Calculated properties

A surface Si atom (bonded to 4 Ni and Si, and to Si of the adsorbate; 0.1 Å above the adsorbate-free surface's top heavy atom; one of 2 alike) beside reacted SiI4 (split into I2Si (on Ni and Si) and 2 × I (on Ni and Si)) on clean NiSi(010) (Pnma setting, b the shortest axis) (surface concentration Γ = 0.89 nm⁻²) was studied in r2SCAN on r2SCAN+rVV10 geometries (remark: the thin slab distorts; the surface is metastable, as it has a lower form; other products may be lower), where its ground-state partial charge on Si from Bader analysis equals 0.48 e and its q_Bader(Si) with the core hole (hole charge included) equals -0.65 e.

Within DFT-r2SCAN, Si diffusing by the vacancy mechanism in Nb (niobium) (space group Im-3m) (substituting for Nb, as a complex with a vacant Nb site) is found to have a net atomic charge of Si from Bader analysis, lowest-energy state of -1.30 e, a local magnetic moment on Si in the most stable configuration of 0.0 μ_B, a relaxation volume in the lowest-energy state of -14.5 Å3 and a shortest Si-Nb distance in the lowest-energy state of 2.78 Å.

Within r2SCAN on r2SCAN+rVV10 geometries, a Si atom (in Cl3Si; bonded to 3 Cl, and to 2 Mo of the surface) of the adsorbed product of the step SiCl4 → SiCl3* + Cl* on pristine Mo(110) (surface concentration Γ = 0.89 nm⁻²) (remark: the product may have lower forms) is found to have a ground-state partial charge on Si from Bader analysis of 1.46 e, a q_Bader(Si) with the core hole (hole charge included) of 0.75 e and a number of electrons gained by the adsorbate on core-hole formation from Bader analysis, which overestimates the charge transfer of 1.11.

The H interstitial in Si2N2O (disilicon dinitride oxide) (space group Cmc21) (charge +1, atom: Si with 1 O at 1.61 Å and 3 N at 1.70 to 1.83 Å, 2.2 Å from the defect) was studied in DFT-r2SCAN, where its ground-state q_Bader(Si) equals 3.12 e and its Si Bader charge variation ΔQ with respect to the perfect lattice equals -0.01 e.

A surface Si atom (bonded to 3 Si, and to Ge of the adsorbate; 0.3 Å below the adsorbate-free surface's top heavy atom) beside reacted GeH4 (split into GeH3 (on Si) and H (on Si)) on bare Si(100) in the p(2×2) buckled-dimer reconstruction (surface concentration Γ = 0.85 nm⁻²) was studied in r2SCAN on r2SCAN+rVV10 geometries (remark: other products may be lower), where its ground-state partial charge on Si from Bader analysis equals 0.13 e and its q_Bader(Si) with the core hole (hole charge included) equals -1.24 e.

Within DFT-r2SCAN, N-site As in beta-silicon nitride (space group P63/m) (charge state 0, at the N site coordinated by 3 Si at 1.73–1.74 Å) is found to have a 2-atom average QTAIM charge for the lower-valued of 2 kinds of Si site 2.2 Å from the defect centre of 2.83 e, a q_Bader(Si) for one atom 2.2 Å from the defect center (higher of 2 distinct values at this distance) of 2.89 e, an average partial charge from Bader analysis of 4 nitrogen atoms 2.8 Å away from the defect center of -2.30 e, a Bader charge on a single Si atom at 2.9 Å from the defect centre of 3.07 e, an average partial charge from Bader analysis of 2 nitrogen atoms 3.1 Å away from the defect center of -2.31 e and an average partial charge from Bader analysis of 3 nitrogen atoms 3.4 Å away from the defect center of -2.32 e.

Within DFT-r2SCAN, Si interstitial migration in Ta (tantalum) (space group Im-3m) is found to have a net atomic charge of Si from Bader analysis, lowest-energy state of -1.25 e, a local magnetic moment on Si in the most stable configuration of 0.0 μ_B, a relaxation volume in the lowest-energy state of 21.5 Å3 and a shortest Si-Ta distance in the lowest-energy state of 2.31 Å.

Si-site Ge complexed with the H interstitial in α-quartz silica (in the q = +1 charge state) was studied in DFT-r2SCAN, where its Bader charge on a single Si atom at 3.1 Å from the defect centre equals 3.25 e, its Bader charge on a single O atom at 3.2 Å from the defect centre equals -1.62 e, its Bader charge on a single O atom at 3.3 Å from the defect centre equals -1.63 e, its average partial charge from Bader analysis of 2 oxygen atoms 3.4 Å away from the defect center equals -1.63 e, its Bader charge on a single Si atom at 3.4 Å from the defect centre equals 3.26 e and its Bader charge on a single O atom at 3.7 Å from the defect centre equals -1.63 e.

Sn on Hf's site in HfSiO4 (space group I41/amd) (charge 0, atom: Si with 4 O at 1.62 to 1.63 Å, 3.6 Å from the defect) was studied in DFT-r2SCAN, where its ground-state q_Bader(Si) equals 3.19 e and its Si Bader charge variation ΔQ with respect to the perfect lattice equals 0.00 e.

Si on In's site at the inversion domain boundary of the type IDB* on (10-10) in InN (space group P63mc) (charge +1) was studied in DFT-r2SCAN, where its silicon Bader net charge at the nearest site to the fault plane equals 3.10 e, its nearest-neighbor distance of Si on the site nearest the fault plane equals 1.802 Å, its net atomic charge of Si from Bader analysis, far from the fault equals 3.10 e and its distance between Si and its closest neighboring atom, far from the fault equals 1.802 Å.

Si interstitial migration in HfN (hafnium nitride) (space group Fm-3m) was studied in DFT-r2SCAN, where its QB(Si, TS) from Bader charge analysis equals 0.31 e, its m_Si at the TS equals 0.0 μ_B, its saddle-point relaxation volume equals 24.7 Å3 and its shortest Si–N separation in the transition-state geometry equals 1.73 Å.

Within r2SCAN on r2SCAN+rVV10 geometries, a Si atom (in C5H16NSi2; bonded to N and 3 C) of reacted SiMe3(NHSiMe3) (split into C5H16NSi2 (on W) and CH3 (on W)) on pristine W(110) (surface concentration Γ = 0.88 nm⁻²) (remark: other products may be lower) is found to have a ground-state partial charge on Si from Bader analysis of 2.85 e, a q_Bader(Si) with the core hole (hole charge included) of 2.10 e and a number of electrons gained by the adsorbate on core-hole formation from Bader analysis, which overestimates the charge transfer of 0.52.

N on C's site next to interstitial N in 4H-SiC (space group P63mc) (4H polytype, charge 0, on the C site with 4 Si at 1.88 to 1.90 Å) was studied in DFT-r2SCAN, where its Bader charge on a single Si atom at 2.0 Å from the defect centre equals 2.83 e, its average partial charge from Bader analysis of 3 silicon atoms 2.1 Å away from the defect center equals 2.83 e, its average partial charge from Bader analysis of 4 carbon atoms 3.0 Å away from the defect center equals -2.72 e, its Bader charge on a single C atom at 3.1 Å from the defect centre equals -2.71 e, its average partial charge from Bader analysis of 7 carbon atoms 3.2 Å away from the defect center equals -2.75 e and its Bader charge on a single Si atom at 3.7 Å from the defect centre equals 2.74 e.

Within r2SCAN on r2SCAN+rVV10 geometries, a surface Si atom (bonded to 2 Si and 4 Ti, and to Co of the adsorbate; level with the adsorbate-free surface's top heavy atom; one of 2 alike) beside intact adsorbed CoCp2 on clean C54-TiSi2(001) (surface concentration Γ = 0.64 nm⁻²) (remark: the thin slab distorts; the surface is metastable, as it has a lower form; partly dissociated, with a bond stretched by over 18%) is found to have a ground-state partial charge on Si from Bader analysis of -0.20 e, a q_Bader(Si) with the core hole (hole charge included) of -0.96 e and an initial-state ΔBE(Si 2p3/2) range across like atoms (max − min) of 0.06 eV.

Within DFT-r2SCAN, N-site Si in Ta4N5 (space group I4/m) (most stable of the symmetry-inequivalent sites) is found to have a net Bader charge of silicon of -0.45 e, a Si magnetic moment of 0.0 μ_B, a relaxation volume ΔV_rel of 7.5 Å3, a closest Si-Ta contact of 2.35 Å and a closest Si-N contact of 2.50 Å.

A Si atom (bonded to 3 C and N) of intact adsorbed SiMe3(NMe2) on bare CoSi2(111), ending in a Si-Co-Si trilayer (coverage 0.91 per nm²) was studied in r2SCAN on r2SCAN+rVV10 geometries (remark: the hole is probably overscreened in this small cell), where its q_Bader(Si) with the core hole (hole charge included) equals 2.00 e and its number of electrons gained by the adsorbate on core-hole formation from Bader analysis, which overestimates the charge transfer equals 0.34.